DFT results

Cr3Si-type V3Ni, gold dissolved at low concentration by r2SCAN meta-GGA (remark: it replaces Ni) → enthalpy of solution at saturation 0.32 eV, change in volume on solute incorporation 8.0 Å³ per solute atom
SrFe3O(PO4)3 [#11] by r2SCAN+U → minimum P–O interatomic distance 1.51 angstrom, minimum Fe–O interatomic distance 1.87 angstrom, minimum Sr–O interatomic distance 2.51 angstrom
C19H20O [Cmc21], O vacancy by r2SCAN+rVV10 with HSE06 band edges → PL band width W(300 K) for electron capture by the +1 state 0.38 eV
Ba2MgB2S6 [#12], (20-1) face, terminated by S over B, from the bulk band edges by HSE06 hybrid DFT → electron affinity 3.25 eV
α-calcium pentafluoroaluminate, V_F defect, on the 8f position with (x, y, z) = (0.22, 0.02, 0.61) by r2SCAN with HSE06 band edges → unpaired-spin count for q = +1 0.00, unpaired-spin count for q = 0 1, unpaired-spin count for q = -1 0.00
ZrIr3B4 [#176], (11-20) face, terminated by Zr2B2 over B by r2SCAN meta-GGA → work function Φ 3.64 eV
In2Si0.5Ge1.5O7 [#12], random substitutional alloy by r2SCAN meta-GGA → alloy mixing energy E_mix 2.1 meV/atom, regular-solution interaction parameter 0.063 eV per shared site, mass density 5.52 g/cc, volume in excess of the Vegard's law prediction -0.2 %
SrCaSi [#62], La_Ca defect by r2SCAN with HSE06 band edges (remark: further charges may be stable) → (1+/0) level relative to the valence band maximum 0.85 eV, (1+/0) level's depth below the conduction band minimum 0.01 eV
wurtzite GaN [P63mc], Al on Ga's site next to Li on Ga's site by HSE06 hybrid DFT → pairing energy for (Al_Ga-Li_Ga)^1+ formed from Al_Ga^0 + Li_Ga^1+ (> 0 is attractive) 0.03 eV, pairing energy for (Al_Ga-Li_Ga)^0 formed from Al_Ga^0 + Li_Ga^0 (> 0 is attractive) 0.04 eV, pairing energy for (Al_Ga-Li_Ga)^1- formed from Al_Ga^0 + Li_Ga^1- (> 0 is attractive) 0.04 eV, pairing energy for (Al_Ga-Li_Ga)^2- formed from Al_Ga^0 + Li_Ga^2- (> 0 is attractive) 0.05 eV
B-type aluminium metaphosphate, (100) face, terminated by 2 O over Al, from the bulk band edges by r2SCAN meta-GGA → E_vac − E_VBM 8.32 eV
Ca0.25Y0.75Mn2Ge2 [I4/mmm], random alloy by r2SCAN meta-GGA → volume 18.3 Å^3/atom
lithium metatantalate [#161], chlorine hopping between interstitial positions, rhombohedral, charge state -1 by HSE06 hybrid DFT (remark: In r2SCAN another form that isn't compact lies up to 0.3 eV below the one that the barrier counts from) → migration barrier for 3D diffusion 1.02 eV
In(NO3)3 [Cc], Sn on In's site by HSE06 hybrid DFT → (1+/1-) level relative to the valence band maximum 2.72 eV, (1+/1-) level's depth below the conduction band minimum 2.58 eV
zinc-blende indium monophosphide [#216], C_i defect, in the growth limit that most favours this defect by r2SCAN+rVV10 with HSE06 band edges → formation energy at the VBM for charge state -2 7.91 eV
HfZrAu [I4mm] by r2SCAN meta-GGA → volume 20.7 Å^3/atom
tungsten(VI) oxytetrafluoride [#79], F_i defect by r2SCAN+rVV10 with HSE06 band edges → (2+/1+) level relative to the valence band maximum 1.52 eV, (2+/1+) level's depth below the conduction band minimum 4.76 eV, (1+/0) level relative to the valence band maximum 1.66 eV, (1+/0) level's depth below the conduction band minimum 4.62 eV, (0/1-) level relative to the valence band maximum 3.34 eV, (0/1-) level's depth below the conduction band minimum 2.94 eV